Computed values

* orthorhombic V4Mn3Ru (space group Pmmm): DFT (PBEsol) formation energy -0.31 eV/atom
* tetragonal Ir3Pt (space group I4/mmm): PET-OMat-S (machine-learned potential) formation energy 0.08 eV/atom
* tetragonal Fe8Al (space group I4/mmm): DFT (PBEsol) formation energy -0.07 eV/atom
* Cd6Zn (space group R-3): SevenNet-l3i5 (machine-learned potential) formation energy 0.02 eV/atom
* SrLi2SiTe4 (space group I222): SOGGA formation energy -0.80 eV/atom
* orthorhombic BaSrPt2Pb6 (space group Amm2): WC (remark: doubtful: it includes the strain energy of another functional's geometry) formation energy -0.43 eV/atom
* Ni2Cu7 (space group Immm): r2SCAN meta-GGA formation energy 0.02 eV/atom
* Rh2Co3PtAl2 (space group Pmmm): HSE06 hybrid DFT formation energy -0.67 eV/atom
* rhombohedral Ti8SiC3 (space group R-3m): r2SCAN meta-GGA formation energy -0.52 eV/atom
* rhombohedral V2CAs2 (space group R-3m): N12 (remark: doubtful: it includes the strain energy of another functional's geometry) formation energy -0.47 eV/atom
* orthorhombic V2Pd3Pt3 (space group Fmmm): optB88-vdW (remark: doubtful: it includes the strain energy of another functional's geometry) formation energy -0.35 eV/atom
* tetragonal Pb2Hg3SeTe4 (space group I4mm): MACE-MPA-0 (machine-learned potential) formation energy -0.18 eV/atom
* LaGa (space group Pm-3m): RPA@r²SCAN formation energy -0.57 eV/atom
* TiReFe4 (space group F-43m): r2SCAN meta-GGA formation energy -0.04 eV/atom
* tetragonal CuFeSb (space group P4/nmm): r2SCAN meta-GGA formation energy 0.05 eV/atom
* CaHgPH (space group P63mc): HSE06 hybrid DFT (remark: doubtful: it includes the strain energy of another functional's geometry) formation energy -0.50 eV/atom